Calculated properties

compound & system & functional & remark & result \\
\hline
pristine Ru(0001) & reaction RuO4 → RuO3* + O* at a full inhibitor layer of trimethoxy(propyl)silane (bound by Si(nPr)(OMe)3 → SiC6H15O3* + ½ H2; 1.9 per nm²), simulation cell cross-section 1.57 nm² & optB88-vdW//r2SCAN+rVV10 & not checked against measurements; a structure isn't fully relaxed; from a constrained structure, not a true saddle; its electronic state is in doubt & transition-state energy relative to the separated reactants -4.27 eV; inhibitor-induced shift in transition-state energy (inhibited minus uninhibited surface, each at its best site) 0.29 eV \\
amorphous Si3N4 film surface with NH2 and NH site densities of 4.3 and 4.3 nm⁻², respectively & reaction N-[C3H7Cl2Si]* + MoCl5 → N-MoCl4* + [C3H7Cl2Si]Cl at a full inhibitor layer of trichloro(propyl)silane (bound by Si(nPr)Cl3 + H* → SiC3H7Cl2* + HCl; 2.6 per nm²), less one molecule per cell,, simulation cell cross-section 1.16 nm² & rev-vdW-DF2//r2SCAN+rVV10 & not checked against measurements; from a constrained structure, not a true saddle; its edge-sharing tetrahedra may be unusually reactive; one patch of a glass that a learned potential made; the slab has a lower form & transition-state energy relative to the separated reactants 1.78 eV; Ea from the adsorbed state 2.32 eV \\
amorphous Al2O3 with 7.2 OH/nm² & reaction [C4H7O2]* + Mo(CO)6 → [C4H7O2]Mo(CO)5* + CO at a full inhibitor layer of butanoic acid (bound by nPrCOOH + OH* → C4H7O2* + H2O; 4.5 per nm²), simulation cell cross-section 1.11 nm² & HSE06-D3(BJ)//r2SCAN+rVV10 & not checked against measurements; one patch of a glass that a learned potential made; the slab has a lower form & transition-state energy relative to the separated reactants 1.14 eV; Ea from the adsorbed state 1.65 eV; ΔE_rxn (separated reactants → adsorbed products) 0.85 eV; reaction energy including product desorption, relative to the separated reactants 0.94 eV \\
amorphous SiO2 with 4.1 OH/nm² & reaction [C2H5O]* + MoO2Cl2 → Cl* + [C2H5O]MoO2Cl at a full inhibitor layer of ethanol (bound by EtOH + OH* → C2H5O* + H2O; 3.4 per nm²), less one molecule per cell,, simulation cell cross-section 1.45 nm² & rev-vdW-DF2//r2SCAN+rVV10 & not checked against measurements; one patch of a glass that a learned potential made; the slab has a lower form & transition-state energy relative to the separated reactants 0.66 eV; Ea from the adsorbed state 1.21 eV; ΔE_rxn (separated reactants → adsorbed products) 0.09 eV; reaction energy including product desorption, relative to the separated reactants 0.41 eV \\
pristine W(110) & reaction Ru(tmm)(CO)3 → Ru(tmm)(CO)2* + CO* (Ru(tmm)(CO)3 = tricarbonyl(trimethylenemethane)ruthenium) at a full inhibitor layer of trimethoxy(propyl)silane (bound by Si(nPr)(OMe)3 → SiC5H13O2* + CH2O* + ½ H2; 2.0 per nm²), simulation cell cross-section 1.48 nm² & optB88-vdW//r2SCAN+rVV10 & not checked against measurements; other bonds change too; the inhibitors move aside, over an unknown barrier; the top may be a constrained point on the way into the layer & transition-state energy relative to the separated reactants 1.59 eV; inhibitor-induced shift in transition-state energy (inhibited minus uninhibited surface, each at its best site) 6.14 eV \\
amorphous HfO2 with 6.7 OH/nm² & reaction HfCl4 → HfCl3* + Cl* at a full inhibitor layer of bis(dimethylamino)dimethylsilane (bound by SiMe2(NMe2)2 + H* → SiC4H12N* + C2H7N; 1.7 per nm²), simulation cell cross-section 1.19 nm² & ωB97M-V//r2SCAN+rVV10 & not checked against measurements; includes a rearrangement of the surface; one patch of a glass that a learned potential made & transition-state energy relative to the separated reactants -1.46 eV; Ea from the adsorbed state 1.06 eV; inhibitor-induced shift in transition-state energy (inhibited minus uninhibited surface, each at its best site) 1.08 eV; ΔE_rxn (separated reactants → adsorbed products) -1.59 eV \\